Calculated properties

In-Zn-O in the amorphous phase (In:Zn at. ratio 2:1), O atom (bonded to 3 In and 1 Zn; 2.61 Å from the defect) at interstitial H (charge -1; as H on metal; nearest metals In at 1.9 Å, In at 1.9 Å, In at 2.5 Å, In at 3.1 Å and In at 3.4 Å); DFT-r2SCAN (remark: not checked against measurements; a learned potential made the glass; the structure isn't a minimum in HSE06; usually not the lowest form at this charge; includes a lasting rearrangement of the glass; without the cell's charged background, about 0.2 eV higher per unit of positive charge; with the core hole its sign may differ); initial-state contribution to the O 1s binding energy shift from the average over O atoms in the defect-free film: -0.11 eV; initial-state contribution to the O 1s binding energy shift, referenced to the same atom with no defect present: 0.18 eV
bare, unpassivated NiSi(010) (space group No. 62, Pnma setting, b shortest), C atom (bonded to 3 C) of intact adsorbed Ru(EtCp)2, areal coverage of 0.44 per square nanometer; r²SCAN ΔSCF on r²SCAN+rVV10 geometries (remark: its lab check passed, but had no case like this; the thin slab distorts; the surface is metastable, as it has a lower form; partly dissociated, with a bond stretched by over 18%); binding energy of the C 1s photoemission line (zero at the Fermi level, calibrated using one measured line): 284.05 eV
bare Al(111), ordered monolayer of the alcohol C8H18O (R-OH → RO* + ½ H2, R = octyl), 4.84 molecules per nm², 1 per cell; BEEF-vdW on rev-vdW-DF2 geometries (remark: this kind of calculation missed its lab check; such changes were mostly too negative; a thicker slab binds a little more weakly); coating-induced work function change: -2.22 eV
OH-covered monoclinic HfO2(-111) (2.3 terminal OH nm⁻², 2.3 bridging OH nm⁻²), band of the Si-O stretch of O bonded to Hf and Si (one mode per cell) at the reacting site after the step O-H* + Si2Cl6 → O-Si(SiCl3)Cl2* + HCl (SiCl3 = trichlorosilyl), slab model with a cell area of 1.3 nm²; rev-vdW-DF2 (remark: the product may have lower forms); mean bond length ⟨r⟩ of the stretching bonds: 1.655 angstrom
conversion of adsorbed HCOOH to adsorbed COOH plus adsorbed hydrogen on Ru(10-15) covered beforehand by 0.6 p-cymene per nm², 1.69 nm² cell, cymene: p-cymene; harmonic transition-state theory on rev-vdW-DF2 (remark: this method missed its lab check on clean surfaces' barriers; the search may have missed a lower arrangement of the layer); 300 °C reverse rate constant per site at unit coverages, log10(k/s⁻¹): 3.8
gas-phase reaction InF3(py) → InF3 + pyridine, py: pyridine; a collision-limit estimate on CCSD(T)//PBE0-D3(BJ) (remark: not checked against measurements); log10 of an upper bound on the high-pressure rate constant in s⁻¹ at 200 °C: 0.4; log10 of an upper bound on the high-pressure rate constant in s⁻¹ at 300 °C: 3.4; log10 of an upper bound on the high-pressure rate constant in s⁻¹ at 400 °C: 5.5
Cu(acac)2 adsorbed on Al/Cu-terminated θ-CuAl2(101), acac: acetylacetonate; detailed balance with unit sticking on rev-vdW-DF2 (remark: this method missed its lab check on binding energies; some starts fell apart, so it may be short-lived); log10 k_des (s⁻¹) at 200 °C: -28.4; log10 k_des (s⁻¹) at 300 °C: -20.2; log10 k_des (s⁻¹) at 400 °C: -14.4
reaction Hf(MeCp)(NH)* → Hf(MeCp)* + NH* on Hf/N-terminated HfN(100); harmonic transition-state theory on optB88-vdW//rev-vdW-DF2 (remark: the same calculation in rev-vdW-DF2 missed its lab check on barriers); log10 of the forward rate constant in s⁻¹ at 200 °C: -11.9; log10 of the forward rate constant in s⁻¹ at 300 °C: -7.6; log10 of the forward rate constant in s⁻¹ at 400 °C: -4.6; 300 °C reverse rate constant per site at unit coverages, log10(k/s⁻¹): 9.3
surface dissociation step SiF2I* + * → SiF2* + I* on Co/Si-terminated CoSi2(110); harmonic transition-state theory on RPBE//rev-vdW-DF2; log10 of the forward rate constant in s⁻¹ at 200 °C: 11.0; log10 of the forward rate constant in s⁻¹ at 300 °C: 11.4; log10 of the forward rate constant in s⁻¹ at 400 °C: 11.6; 300 °C reverse rate constant per site at unit coverages, log10(k/s⁻¹): 12.3
gaseous CF2Cl, name: chlorodifluoromethyl radical; binary-encounter-Bethe (BEB) theory on G0W0 levels//ωB97X-D3(BJ) (remark: not checked against measurements); electron ionization (EI) cross-section peak energy: 94 eV
zinc selenide (ZnSe) (F-43m, no. 216), tensile loading in the [111] direction, uniaxial stress state; DFT-r2SCAN; transverse strain ε⊥ orthogonal to [1-10] and the load under an applied tensile strain of 1%: -0.2 %; transverse strain ε⊥ orthogonal to [1-10] and the load under an applied tensile strain of 2.5%: -0.6 %; transverse strain ε⊥ orthogonal to [1-10] and the load under an applied tensile strain of 5%: -1.0 %; transverse strain ε⊥ orthogonal to [1-10] and the load under an applied tensile strain of 7.5%: -1.5 %; transverse strain ε⊥ orthogonal to [1-10] and the load under an applied tensile strain of 10%: -1.8 %; transverse strain ε⊥ orthogonal to [1-10] and the load under an applied tensile strain of 12.5%: -2.0 %
ZrCl3 on the Al-terminated (110) surface of D0₂₃ ZrAl3; detailed balance with unit sticking on RPBE//rev-vdW-DF2 (remark: the same calculation in rev-vdW-DF2 missed its lab check on binding energies); log10 k_des (s⁻¹) at 200 °C: -0.8; log10 k_des (s⁻¹) at 300 °C: 2.4; log10 k_des (s⁻¹) at 400 °C: 4.6
H penetration into CoSi(100) (Co/Si termination), hydrogen at 1.3 atoms per nm², moving from its lowest energy minimum at depths up to 2.15 Å to its lowest at depths of 2.15 to 4.3 Å; RPBE on rescaled rev-vdW-DF2 geometries (remark: not checked against measurements; not the effective barrier, as the route passes a lower minimum that would trap the atom); energy of the saddle point relative to the starting site, without zero-point energy: 0.46 eV
missing O atom with H added, near the boundary of amorphous Al2O3 on amorphous SiO2, 0.5 Å into the a-SiO2 from interface 1; DFT-HSE06 (remark: one site in one model; includes a wider rearrangement of the stack; the passivant doesn't stay bonded at the defect; an unsure charge correction; its depth differs with its charge; not checked against measurements); binding energy with respect to atomic H (positive = exothermic binding) at EF = EV of amorphous Al2O3: 5.10 eV
rhombohedral perovskite LaAlO3, germanium substitutional on aluminum; DFT-r2SCAN; number of unpaired spins in charge state +1: 0.0; number of unpaired spins in charge state 0: 1
Ruddlesden-Popper Sr5Ti4O13 supercell (2 f.u.) containing 1 La and 1 Na on the Sr sublattice, lowest-energy arrangement among those sampled, no residual stress, space group P1, a ≤ b on the ideal RP lattice, single domain, 0 K, constant-strain conditions; DFT-PBEsol (remark: the same calculation in r2SCAN+rVV10 missed its lab check; a very soft mode makes the permittivity uncertain along one axis; functionals disagree on whether it's polar; the cell is polar, so this may be a frozen ferroelectric's response; its symmetry isn't settled); mean zero-frequency dielectric permittivity ε(0): 270; εa(0): 486; static relative permittivity along the b axis: 295; static relative permittivity along the c axis: 29.9
the third transition state in the aqueous cleavage of the Ge-Si bond of GeH2(OH)-SiH3 (a cluster model of SiGe) by NH2O⁻, 3 further explicit waters, etchant at 1 mol/L, associative path; at this point: H transfer; ωB97M-V/SMD//B3LYP-D4; IAO partial charge of the central Ge: 1.14 e; IAO charge on the leaving Si: -0.03 e
Pt2Al3 intermetallic (P-3m1, no. 164), freestanding nanowire (growth direction [2-1-10], diameter 0.76 nm), Al7Pt5 per period, 12 atoms in total; DFT-r2SCAN; DOS at EF: 0.308 states/(eV atom)
alpha-Al2O3, fluorine-calcium pair (F(O)–Ca(Al)), q = 0; DFT-r2SCAN (remark: such values missed their lab check); oxygen 1s initial-state core-level shift (CLS) in binding energy with respect to the pristine crystal, for the one atom with the lower value among 2 inequivalent types 2.4 Å from the center of the defect: -0.60 eV; initial-state ΔEB(O 1s) w.r.t. perfect crystal (one atom at r = 2.4 Å from defect center, higher-valued of 2 site types at this r): -0.42 eV; oxygen 1s initial-state core-level shift (CLS) in binding energy with respect to the pristine crystal, for the one atom with the lower value among 2 inequivalent types 2.6 Å from the center of the defect: -0.80 eV; initial-state ΔEB(O 1s) w.r.t. perfect crystal (one atom at r = 2.6 Å from defect center, higher-valued of 2 site types at this r): 0.42 eV; defect-induced change in the 1s binding energy of one oxygen atom 2.7 Å from the center of the defect (initial-state model, relative to the perfect crystal): -0.82 eV; defect-induced change in the 1s binding energy of one oxygen atom 2.8 Å from the center of the defect (initial-state model, relative to the perfect crystal): 0.25 eV
rutile MgF2 (P42/mnm, no. 136), bismuth substitutional on magnesium; G0W0 from r²SCAN + r²SCAN relaxation energies (remark: spin-orbit coupling matters here, and is left out; a charge may not be stable; an unsure finite-size correction; the host's gap may be too narrow; not converged with the cell's size; not checked against measurements); (3-/2-) level relative to the valence band maximum: 11.13 eV
reaction cyclo[C(CH3)(SiI3)CHCHCHCH]* → cyclo[C(CH3)(SiI2)CHCHCHCH]* + I* on Si-terminated HfSi(210) (axes b < c < a); RPBE//rev-vdW-DF2 (remark: an adsorbate has partly split; the barrier may be too low, as DFT didn't follow the whole path; it probably has a faster way to split; the top lies below the separated reactants or products); activation energy from the adsorbed reactant: -0.04 eV
free-standing 6-cation-layer film of BCT-GaN (P42/mnm) with (100) faces, Miller indices referred to a 5.5 × 5.5 × 3.2 Å cell, 2×1 surface cell, 4 H2O adsorbed per 35 Å² cell on each surface; r²SCAN on r²SCAN+rVV10 geometries (remark: the same calculation in r2SCAN+rVV10 missed its lab check); surface energy (mean of both faces, relative to the crystal and free H2O at 0 K): -1.4 J/m²; ΔE per adsorbed H2O with respect to the clean film (negative when adsorption is favored): -1.485 eV
Si0.5Ge0.5(100)-(2×1), with one Cl on each dimer atom, etch step Cl(g) → Cl (on its neighbour Si), with none of the surface's bonds parted (the first reaction of Cl• near the Si-Si back bond of (*Ge)(*GeCl)(*Si)SiCl), in-plane supercell area: 1.22 nm2; rev-vdW-DF2//r²SCAN+rVV10 (remark: r2SCAN+rVV10 missed its lab check on barriers; another bond may react more easily; its electronic state is in doubt; one random arrangement of the alloy; semilocal DFT tends to lower or remove radicals' barriers; the etchant has already bound at the start; the saddle may be that of another motion); activation energy from the initial state: 0.03 eV
amorphous In-Ga-Zn oxide (In:Ga:Zn = 1:4:1), Ga atom (bonded to 6 O; 3.65 Å from the defect) at interstitial H (charge +1; as a hydroxyl; nearest metals Ga at 2.5 Å, Ga at 2.5 Å, Ga at 2.8 Å, Ga at 2.8 Å and In at 3.0 Å); DFT-r2SCAN (remark: not checked against measurements; a learned potential made the glass; without the cell's charged background, about 0.2 eV higher per unit of positive charge; with the core hole its sign may differ); initial-state contribution to the Ga 1s binding energy shift from the average over Ga atoms in the defect-free film: -0.05 eV; initial-state contribution to the Ga 1s binding energy shift, referenced to the same atom with no defect present: 0.16 eV
hexagonal wurtzite-phase CdS, space group P6₃mc (No. 186), with Br on 6.25% of the S sites (1.2×10^21 cm^-3), neutral dopant repeated periodically, cell clamped at the dopant-free r2SCAN+rVV10 lattice, SO coupling ignored; TASK on r²SCAN geometries (remark: the same calculation in HSE06 missed its lab check); Fermi energy referenced to the VBM: 3.835 eV; energy upshift ΔE of the fundamental absorption edge: 1.159 eV; optical effective mass of electrons m*_opt: 0.533 m0; ħω_p: 1.80 eV
gas-phase reaction ZnCpMe → ZnCp + Me; a collision-limit estimate on CCSD(T)//PBE0-D3(BJ) (remark: not checked against measurements); log10 of an upper bound on the high-pressure rate constant in s⁻¹ at 200 °C: -16.4; log10 of an upper bound on the high-pressure rate constant in s⁻¹ at 300 °C: -10.4; log10 of an upper bound on the high-pressure rate constant in s⁻¹ at 400 °C: -6.1
PtAl2 (Fm-3m), free-standing 0.82 nm diameter [100] nanowire, 18 atoms per repeat, as Al12Pt6; RPBE on rescaled r²SCAN geometries (remark: this method missed its lab check on elements' work functions); WF: 4.17 eV
an In vacancy near the interface of Al2O3 on In0.5Ga0.5As(110), 7.0 Å into the In0.5Ga0.5As from interface 2, the lower (110) face of In0.5Ga0.5As against Al2O3, at a site bonded to 4 As, Fermi level at the VBM of In0.5Ga0.5As, against tetragonal In; DFT-HSE06 (remark: one site in one model; the defect moves or rebonds away from this site; a hybrid's energy for a metal is a doubtful reference; not checked against measurements); formation energy for a defect charge of +3: 2.78 eV; formation energy for a defect charge of +2: 3.14 eV; formation energy for a defect charge of +1: 2.89 eV
zircon-type ZrSiO4, silicon vacancy, Q = 0, S = 1, ~C1; DD-PBE0 on HSE06 geometries (remark: a lower, rearranged state exists; the state is in doubt); total oxygen spin population: 1.99 electrons; total silicon spin population: 0.00 electrons; total zirconium spin population: 0.01 electrons
N:HfO2 (antipolar Pbca, N on 3.12% of anion sites, compensating V_O on 1.56% of O sites), lattice-matched to the (111) plane of the polar phase at +2% biaxial strain, in its own lowest-energy orientation, Hf32O61N2 supercell; r²SCAN+rVV10 (remark: not checked against measurements); energy difference from the polar Pca2_1 film, E − E_film(Pca2_1): -11.5 meV per formula unit
2H-AlN, silicon-boron pair (Si(Al)–B(Al)), charge 0, C1 symmetry, local vibrational mode: the highest of 3, mainly a stretch of N-Si; DFT-r2SCAN; modal KE fraction (N neighbour, 1.69 Å from defect Si): 0.68; proportion of the vibrational mode's kinetic energy localised on the silicon of the defect: 0.21; angle of the mode eigenvector to the crystallographic c axis at the defect's silicon atom: 69 °
c-Si, oxygen-nitrogen pair (O(i)–N(Si)), total magnetic moment 0 μB for q = +1 and 1 μB for q = 0; HSE06 + one-dimensional multiphonon theory (remark: one vibration describes it poorly; such values missed their lab check badly, and real capture can be far faster); direct non-radiative multiphonon capture cross-section for holes at room temperature, defect initially in charge state 0: 4e-14 cm²; direct non-radiative multiphonon capture cross-section for holes at 150 K, defect initially in charge state 0: 5.4e-14 cm²; direct non-radiative multiphonon capture cross-section for holes at 450 K, defect initially in charge state 0: 3.4e-14 cm²; Cp (300 K, direct multiphonon capture, defect charge q = 0 before capture): 6.2e-07 cm³/s; Ea of the hole-capture cross-section σp(T) around 300 K (initial charge state q = 0): -0.01 eV